Relaxed structures from a DFT study of MoH2Cp2 adsorbed on Mo(110) precovered with 1.7 (Cp) per nm²

They can include metastable forms and reference structures, such as a clean host or a free molecule. Learned potentials proposed many of the starting structures, and made any amorphous part.

A slab (C25H27Mo101), relaxed in rev-vdW-DF2 with the first 50 atoms held:
153
Lattice="13.6343 0 0 -4.5448 12.8545 0 0 0 25" pbc="T T F"
Mo 0 0 6
Mo 2.727 0 6
Mo 5.454 0 6
Mo 8.181 0 6
Mo 10.907 0 6
Mo -0.909 2.571 6
Mo 1.818 2.571 6
Mo 4.545 2.571 6
Mo 7.272 2.571 6
Mo 9.998 2.571 6
Mo -1.818 5.142 6
Mo 0.909 5.142 6
Mo 3.636 5.142 6
Mo 6.363 5.142 6
Mo 9.089 5.142 6
Mo -2.727 7.713 6
Mo 0 7.713 6
Mo 2.727 7.713 6
Mo 5.454 7.713 6
Mo 8.181 7.713 6
Mo -3.636 10.284 6
Mo -0.909 10.284 6
Mo 1.818 10.284 6
Mo 4.545 10.284 6
Mo 7.272 10.284 6
Mo 0.909 1.286 8.226
Mo 3.636 1.286 8.226
Mo 6.363 1.286 8.226
Mo 9.089 1.286 8.226
Mo 11.816 1.286 8.226
Mo 0 3.856 8.226
Mo 2.727 3.856 8.226
Mo 5.454 3.856 8.226
Mo 8.181 3.856 8.226
Mo 10.907 3.856 8.226
Mo -0.909 6.427 8.226
Mo 1.818 6.427 8.226
Mo 4.545 6.427 8.226
Mo 7.272 6.427 8.226
Mo 9.999 6.427 8.226
Mo -1.818 8.998 8.226
Mo 0.909 8.998 8.226
Mo 3.636 8.998 8.226
Mo 6.363 8.998 8.226
Mo 9.089 8.998 8.226
Mo -2.727 11.569 8.226
Mo 0 11.569 8.226
Mo 2.727 11.569 8.226
Mo 5.454 11.569 8.226
Mo 8.181 11.569 8.226
Mo -0.004 0.022 10.416
Mo 7.269 2.533 10.434
Mo 1.826 2.593 10.44
Mo 10.001 2.586 10.435
Mo 6.356 5.118 10.444
Mo 9.076 5.142 10.443
Mo 3.627 5.168 10.43
Mo -2.718 7.736 10.432
Mo -0.012 7.696 10.447
Mo 5.474 7.686 10.439
Mo 1.813 10.274 10.415
Mo 2.701 0.008 10.458
Mo 5.449 0.008 10.481
Mo 10.9 0.014 10.468
Mo 4.545 2.579 10.464
Mo 12.716 2.577 10.5
Mo 0.905 5.142 10.454
Mo 11.812 5.124 10.454
Mo 2.717 7.724 10.472
Mo 8.188 7.717 10.476
Mo -3.626 10.274 10.479
Mo -0.889 10.283 10.453
Mo 4.543 10.271 10.467
Mo 7.263 10.279 10.452
Mo 3.647 12.841 10.483
Mo 5.448 3.839 12.542
Mo 3.675 8.992 12.546
Mo 9.093 1.327 12.649
Mo 11.728 1.294 12.587
Mo 2.704 3.865 12.61
Mo 8.2 3.879 12.572
Mo 4.558 6.436 12.554
Mo -0.861 6.475 12.597
Mo 9.997 6.479 12.556
Mo 6.43 9.032 12.639
Mo -2.693 11.535 12.559
Mo 2.668 11.525 12.638
Mo -0.033 11.605 12.553
Mo 8.225 11.597 12.562
Mo 0.904 1.272 12.684
Mo 3.62 1.314 12.688
Mo 6.389 1.276 12.664
Mo -0.001 3.822 12.671
Mo 10.853 3.908 12.7
Mo 7.213 6.38 12.746
Mo 1.801 6.461 12.669
Mo -1.792 8.991 12.689
Mo 0.938 9.04 12.677
Mo 9.061 8.982 12.692
Mo 5.457 11.563 12.757
H 3.353 10.92 14.347
H 9.546 1.053 14.497
C 2.881 2.701 14.648
C 9.223 4.258 14.615
C 0.197 6.742 14.644
C -0.996 7.661 14.634
C 7.141 12.087 14.646
C 2.39 1.304 14.732
C 0.491 2.661 14.73
C 1.659 3.577 14.65
C 7.834 4.825 14.69
C 10.148 5.421 14.656
C 1.389 7.617 14.738
C -0.461 9.038 14.744
C 7.473 9.716 14.66
C 5.998 10.016 14.678
C 8.166 11.039 14.71
C 9.337 6.64 14.781
Mo 3.697 12.664 14.814
C 0.953 1.301 14.91
H 5.741 1.729 14.925
C 7.924 6.27 14.872
C 0.969 8.985 14.923
C 5.801 11.482 14.88
H 11.869 0.243 15.039
H 2.996 0.491 15.146
H -0.476 2.972 15.143
H 2.355 7.276 15.127
H -1.051 9.868 15.144
H 9.459 3.366 15.203
H 7.027 4.267 15.172
H 11.108 5.35 15.176
H 5.306 9.341 15.194
H 3.731 3.013 15.262
H 1.681 4.468 15.284
H 0.142 5.848 15.273
H -1.849 7.38 15.256
H 9.723 7.529 15.285
H 7.829 8.93 15.337
H 9.07 11.164 15.313
H 0.4 0.52 15.428
H 1.583 9.766 15.363
H 0.811 11.956 15.433
C 6.401 1.08 15.525
H 7.21 6.823 15.489
H 5.281 11.803 15.835
C 1.626 12.556 15.833
C 7.522 1.511 16.296
H 7.952 2.508 16.286
C 2.616 12.136 16.78
C 7.993 0.413 17.064
H 2.689 11.156 17.244
H 8.833 0.436 17.755
